Computed values

compound; symmetry; system; method; result; lab value
Sc6As5Se; C2/m; -; r²SCAN; bulk modulus 92 GPa; -
CdLi2PO3N; Pmn2_1; -; HSE06; volume 11.0 Å³ per atom; -
SbAs3O6; R3c; -; r²SCAN; "shear modulus 26 GPa; Young's modulus 61 GPa"; -
PtCuLa4Ba2O10; Cmmm; -; r²SCAN+U; bulk modulus 124 GPa; -
SbCl2F; Pnma; -; HSE06+D3; volume 24.2 Å³ per atom; -
MgAg2GeTe4; I-42m; -; HSE06; calculated least direct gap 0.81 eV; -
PdBr2 (palladium bromide); Pnnm; temperature: 600, bands: hse06, carriers: electrons, doping: 19; strained cells' levels (r²SCAN, without spin-orbit coupling); electrons' deformation potential 0.5 eV; -
Zn3Mg6Ca; P6_3mc; -; r²SCAN; "ratio of the second-greatest to the greatest of the three principal plasma energies 0.94; share of sunlight that a flat surface absorbs 18 %; transmittance of daylight through a film 10 nm thick 24 %; plasmonic quality −ε1/ε2 at 300 nm 2.46; reflectance at 300 nm 77 %; contrast of the reflectance between polarisations at 300 nm 2 points"; -
(0 0 1)-oriented BiAsO3 surface; P2_1/c; -; r²SCAN+D4; surface energy 0.28 J/m²; -
ZnCo7B4; Cmmm; -; r²SCAN; bulk modulus 248 GPa; -
rutile-type zirconium dioxide; -; -; r²SCAN; electronic permittivity by r2SCAN 4.67; ZrO2 (phase not stated): electronic permittivity 4.8 (refractive index squared)
(1 0 0)-oriented Bi2Mg3LiCsSe surface; Aem2; -; r²SCAN+rVV10; surface energy 0.30 J/m²; -
Be4B6O12S; R3c; -; DD-r²SCANH; excess of the least direct gap over the band gap by DD-r2SCANH 0.00 eV; -
Hg2PoS; I-42d; -; r²SCAN+rVV10; volume 31.2 Å³ per atom; -
TaTi7; P-6m2; -; r²SCAN; volume 17.4 Å³ per atom; -
NiCr2O7; P21/c; -; r²SCAN+U; "largest atomic moment 1.66 μB; magnetisation 0.14 T; lead of parallel spins over the best other order 1 meV per magnetic atom"; -